Calculated properties

At the LDA level, In_Ge (next to 6 Se) in GeSSe [P3̄m1, trigonal] (with 7.14% indium) shows a density of electronic states g(E) within roughly 0.4 eV on either side of the Fermi level of 0.235 states/eV per atom.
At the GGA-PBEsol level, a (100) slab of InB₂P₃ [Imm2, orthorhombic] (d_slab = 6.8 Å) shows an EA of 4.70 eV.